{"formula": "gas-phase ion-pair formation e⁻ + SnH3Ph → SnH2Ph⁺ + H⁻ + e⁻", "xc": "r2SCAN-D4//ωB97X-D3(BJ)", "remark": "not checked against measurements", "thermodynamic threshold (T = 0 K) [eV]": 9.18}
{"formula": "amorphous In-Ga oxide (In:Ga = 3:1)", "case": "O atom (bonded to 2 In and 1 Ga at 1.85 to 2.25 Å), defect-free, quenched sample 3", "xc": "HSE06 on r2SCAN geometries", "remark": "such values missed their lab check; a learned potential made the glass; the sign means little, as η is near 1", "¹⁷O quadrupolar coupling constant C_Q [MHz]": -3.41}
{"formula": "nitrogen vacancy (V_N) in the vicinity of the Si3N4/Si(111) interface", "case": "at a depth of 2.2 Å in amorphous Si3N4 from interface 2, 3-fold coordinated by Si", "xc": "r2SCAN", "remark": "one site in one model; the same calculation in HSE06 missed its lab check", "+1/-1 CTL with respect to the VBM of Si [eV]": 0.01}
{"formula": "uncovered, distorted (100) face of TaN in its cubic phase", "case": "N atom (bonded to N and O, and to Ta of the surface) of intact adsorbed N2O, at a coverage of 0.65/nm²", "xc": "r2SCAN ΔSCF on r2SCAN+rVV10 geometries", "remark": "not checked against measurements; the thin slab distorts; the surface is metastable, as it has a lower form; the slab is probably too thin, so it may be 0.4 eV off; at best metastable, as a reacted form is lower", "core-level N 1s binding-energy shift (relative to N bonded to N and O in gaseous N2O, after adding the adsorbate-free surface's work function) [eV]": -9.87, "initial-state part of the N 1s shift (relative to N bonded to N and O in gaseous N2O, after adding the adsorbate-free surface's work function) [eV]": -4.27, "final-state (screening) part of the N 1s shift (relative to N bonded to N and O in gaseous N2O, after adding the adsorbate-free surface's work function) [eV]": -5.60}
{"formula": "amorphous oxide of In and Ga in the atomic ratio 1:2", "case": "O atom (bonded to 1 In and 2 Ga at 1.89 to 2.07 Å), defect-free quenched configuration #2", "xc": "r2SCAN with semicore states", "remark": "such values missed their lab check; a learned potential made the glass", "¹⁷O quadrupolar coupling constant C_Q [MHz]": 5.60}
{"formula": "the reaction CF2O* → CFO* + F* on Co(0001)", "xc": "harmonic transition-state theory on optB88-vdW//rev-vdW-DF2", "remark": "the same calculation in rev-vdW-DF2 missed its lab check on barriers", "log10 of the rate constant of the forward reaction in s⁻¹ at 200 °C": 12.4, "log10 of the rate constant of the forward reaction in s⁻¹ at 300 °C": 12.5, "log10 of the rate constant of the forward reaction in s⁻¹ at 400 °C": 12.5, "lg(k_rev/s⁻¹) at 300 °C, site-normalised, unit coverages": 2.6, "log10 of the reactive sticking coefficient at 300 °C": -0.2}
{"formula": "the aqueous cleavage of the Si-Si bond of Si(OH)F2-SiH3 (a cluster model of silicon) by HF", "case": "3 further explicit waters, etchant at 1 mol/L, an alternative to the lowest path found, associative path", "xc": "ωB97M-V/C-PCM//B3LYP-D4", "remark": "this method missed its lab check", "effective activation Gibbs energy at 25 °C (maximum rise above the lowest preceding minimum, reactants included) [kJ/mol]": 109.5}
{"formula": "the gas-phase reaction Hf(N(CH3)2)3Cp + Si(NH2)4 → Hf(NHSi(NH2)3)(N(CH3)2)3 + CpH", "case": "second reactant: a molecular model of an amino group; surface modeled: silicon nitride", "xc": "r2SCAN-D4//ωB97X-D3(BJ)", "remark": "not checked against measurements; another of the model's groups binds in the highest saddle, which may lie too low", "activation enthalpy at 298 K relative to the separated reactants on the singlet surface [kJ/mol]": 53.7}
{"formula": "the reaction NH3* + Cl* → NH2* + HCl* on Si-terminated NbSi2(10-12)", "xc": "RPBE//rev-vdW-DF2", "remark": "not checked against measurements", "reaction energy relative to isolated adsorbed species, without coadsorbate interactions [eV]": 0.71}
{"formula": "the aqueous cleavage of the Ge-Si bond of GeHF2-SiH3 (a cluster model of SiGe) by HF2⁻", "case": "3 further explicit waters, etchant at 1 mol/L, associative path", "xc": "LC-ωPBE-D3(BJ)/SMD//B3LYP-D4", "remark": "this method missed its lab check; the change with temperature is unreliable; B3LYP-D4 and ωB97M-V disagree, so the saddle may be misplaced; ωB97M-V's barriers for Ge and SiGe are far above those from measured etch rates", "log10(k_Eyring/s⁻¹) per bond at 80 °C with 1 mol/L etchant": -13.4}
{"formula": "amorphous phase of In-Ga-Zn-O with 2:1:1 cation stoichiometry", "case": "Zn atom (bonded to 4 O at 1.92 to 2.03 Å), defect-free quenched configuration #5", "xc": "LAK on r2SCAN geometries", "remark": "such values missed their lab check; a learned potential made the glass", "zinc-67 quadrupolar coupling C_Q [MHz]": -10.4}
{"formula": "gaseous CoCl2(NCMe)", "case": "name: (acetonitrile)dichlorocobalt", "xc": "binary-encounter-Bethe (BEB) theory on Hartree-Fock orbitals with an ωB97M-V threshold", "remark": "not checked against measurements; Hartree-Fock's electronic state may differ from DFT's", "peak electron-impact total ionization cross section (TICS) [Å²]": 14.8, "electron energy at the peak of the ionisation cross section [eV]": 78}
{"formula": "the gas-phase dissociative electron attachment e⁻ + LaBr2 → LaBr + Br⁻", "xc": "PBE0-D3(BJ)//ωB97X-D3(BJ)", "remark": "not checked against measurements; a ground state's spin is unsure", "thermodynamic threshold (T = 0 K) [eV]": 1.31}
{"formula": "amorphous phase of In-Ga-Zn-O with 4:2:3 cation stoichiometry", "case": "O atom (neighbours Ga at 1.86 Å (which has 3 O), In at 2.10 Å (5 O), In at 2.32 Å (5 O), In at 2.54 Å (6 O); 2.24 Å from the defect) at an O vacancy (charge +1; the missing O was bonded to 2 In and 1 Ga; nearest metals Ga at 1.7 Å, In at 2.0 Å, In at 2.1 Å, In at 3.1 Å and Ga at 3.2 Å)", "xc": "HSE06 on r2SCAN geometries", "remark": "a learned potential made the glass; this form is never the stable one in HSE06", "s-orbital spin population in the atom's PAW sphere [electrons]": 0.008, "p contribution to the atom's net spin in its projector augmented-wave (PAW) sphere [electrons]": 0.044}
{"formula": "MoSe2 (2H polytype, P63/mmc) containing 5.0×10²⁰ Re atoms per cm³ on 3.12% of its Mo lattice sites", "case": "regular array of neutral impurities in a bulk layered crystal clamped at its undoped r2SCAN+rVV10 lattice", "xc": "r2SCAN on r2SCAN+rVV10 geometries", "remark": "not checked against measurements", "SOC-induced change in EF − E_CBM (undoped host, rigid-band approximation, same electron concentration) [eV]": 0.000}
{"formula": "free-standing (10-10) film of 3 cation layers cut from hexagonal (P-3m1) La2O3", "case": "3.9 x 3.9 x 6.1 Å reference cell for hkl, uncovered surfaces", "xc": "r2SCAN+rVV10", "remark": "not checked against measurements", "surface formation energy (mean of both faces) [J/m^2]": 1.67, "energy relative to the bulk hexagonal (P-3m1) phase [meV per cation]": 827.3, "absolute difference in E_vac between the top and bottom surfaces [eV]": 0.01}
{"formula": "gaseous AuH", "case": "name: gold monohydride", "xc": "binary-encounter-Bethe (BEB) theory on Hartree-Fock orbitals with an ωB97M-V threshold", "remark": "not checked against measurements; Hartree-Fock's electronic state may differ from DFT's", "total electron ionization cross section at 70 eV [Å²]": 6.36, "total electron ionization cross section at 100 eV [Å²]": 6.25, "total electron ionization cross section at 200 eV [Å²]": 5.13, "total electron ionization cross section at 500 eV [Å²]": 3.12, "total electron ionization cross section at 1000 eV [Å²]": 1.93}
{"formula": "clean 2×1-reconstructed Si(001) with two top layers of Ge", "case": "reaction AsH3(g) → AsH2* + H* (dissociative adsorption) at the two atoms of one dimer (bare Ge and bare Ge), A = 2.36 nm² per surface cell", "xc": "HSE06-D3(BJ)//r2SCAN+rVV10", "remark": "not checked against measurements", "adsorption energy of the reactant before it reacts (negative values mean binding) [eV]": -1.01, "E(product) − E(separated reactants) [eV]": -1.83}
{"formula": "clean RuAl(110) surface", "case": "surface Al atom (bonded to 6 Ru and 2 Al, and to O of the adsorbate; 0.1 Å above the adsorbate-free surface's top heavy atom) beside intact adsorbed hexafluoroacetylacetone (enol), at a coverage of 1.00/nm²", "xc": "RPBE ΔSCF on r2SCAN+rVV10 geometries", "remark": "its lab check passed, but had no case like this; its calibration, in a metal, may not carry over", "Al 2p3/2 core-electron binding energy (CEBE) from EF on a scale anchored to one measured line [eV]": 72.42}
{"formula": "zincblende indium phosphide", "sg": "F-43m", "case": "vanadium atom occupying an In lattice site, charge q = 0, 2S = 2", "xc": "r2SCAN", "V–P distance to the 4 nearest P neighbors [Å]": 2.41, "harmonic vanadium–phosphorus stretch constant for the 4 closest phosphorus atoms [eV/Å²]": 6.1}
{"formula": "Ru(0001) with 1.0 F per nm² on its terrace", "case": "etch step *Ru + *F → RuF(g) (the Ru is an adatom, and takes F from the terrace), 1.01 nm² cell", "xc": "r2SCAN+rVV10", "remark": "the open-shell product is less sure", "ΔZPE for the step to the separated products [eV]": -0.04}
{"formula": "Ba2BiSb2", "sg": "Immm", "case": "crystal structure from r²SCAN, cell edges a, b, c in order of increasing length", "xc": "r2SCAN+SOC", "remark": "without dispersion, so weakly bound layers or chains may lie too far apart", "resistivity–mean free path product for transport along a, constant-λ approximation [×10⁻¹⁶ Ω m²]": 41.5, "ρλ along the b axis at constant λ [×10⁻¹⁶ Ω m²]": 14.5, "ρλ along the c axis at constant λ [×10⁻¹⁶ Ω m²]": 259, "ρλ product (constant mean free path, from the direction-averaged conductivity) [×10⁻¹⁶ Ω m²]": 31.0}
{"formula": "clean β-Ga2O3(010) surface", "case": "surface Ga atom (bonded to 3 O, and to N of the adsorbate; 0.1 Å below the adsorbate-free surface's top heavy atom) beside the adsorbed product of the step SiMe3(NMe2) → SiMe3* + NMe2*, at a coverage of 0.73/nm²", "xc": "r2SCAN on r2SCAN+rVV10 geometries", "remark": "the surface is metastable, as it has a lower form; the product may have lower forms", "Bader charge on Ga in the ground state [e]": 1.83, "atoms-in-molecules (AIM) charge on Ga with the core vacancy present and its charge counted [e]": 2.19}
{"formula": "wurtzite AlN with Ca on 8.33% of the cation sites and Ti on 8.33% of the cation sites", "case": "stress-free, one quasi-random Al40Ca4Ti4N48 cell", "xc": "PBEsol", "vL along c at constant D [km s⁻¹]": 9.56}